DFT results

| Crystal | Symmetry | System | experimental value | Theory | Remark | Result |
|---|---|---|---|---|---|---|
| ordered Hf0.5Zr0.5Sb0.5As0.5 | No. 187 | (11-20) face, 9.7 Å thick | - | r2SCAN+SOC | - | work function 4.00 eV |
| BiIn5 | No. 155 | V_In (q = 0) (next to 3 Bi and 9 In), 24-atom supercell, In-rich conditions | - | SevenNet-l3i5 (machine-learned potential) | - | formation energy 0.11 eV |
| GaAl3As4 | I-42m | Sn substituting for Al (site 1 of 2), 1 in 15 | undoped Ga0.25Al0.75As (alloy, F-43m): band gap = 2.0 eV (300 K, indirect, Schottky barrier photoresponse) | HSE06 | - | calculated largest eigenvalue gap in the neighborhood of the Fermi level 2.052 eV; calculated energy separation between the highest filled and lowest empty states 0.000 eV |
| MoTa3C2 | No. 156 | B_C (next to 3 Mo and 3 Ta), on 1 of 8 sublattice sites | - | BEEF-vdW | - | electronic density of states near the Fermi level (within about 0.4 eV) 0.337 states/eV per atom |
| Ti2ScLaO6 | No. 146 | - | - | MACE-MPA-0 (machine-learned potential) | - | Voigt–Reuss–Hill shear modulus 52.21 GPa; Young's modulus (Voigt–Reuss–Hill average) 139.9 GPa; elastic stiffness coefficient c11 234.2 GPa; elastic stiffness coefficient c12 108.7 GPa; elastic stiffness coefficient c13 109.7 GPa; elastic stiffness coefficient c33 191.5 GPa |
| Si5C | No. 36 | N_C, on 1 of 6 sublattice sites | - | r2SCAN | - | electronic density of states near the Fermi level (within about 0.4 eV) 0.098 states/eV per atom |
| AlNiCoRu | No. 119 | (100) face, 3.6 Å thick | - | PBEsol | - | work function 4.60 eV |
| Co2Zr2HfSc2 | No. 1 | - | - | PET-OMat-S (machine-learned potential) | - | ΔH_f -0.24 eV/atom |
| HfZrSn | Pnma | (100) surface, 11.7 Å film | - | HISS+SOC | - | electronic density of states near the Fermi level (within about 0.2 eV) 0.715 states/eV per atom |
| FeCs2F4 | No. 139 | - | - | HSE06 | - | net spin moment 0.57 μB per atom |
| hexagonal tungsten disilicide | No. 180 | Li_W, on 1 of 9 sublattice sites | - | PBEsol | - | calculated energy separation between the highest filled and lowest empty states 0.000 eV |
| IrMnBaAs2 | No. 119 | (100) face, 7.9 Å thick | - | PBEsol | not the ground state | surface energy 0.99 J/m^2 |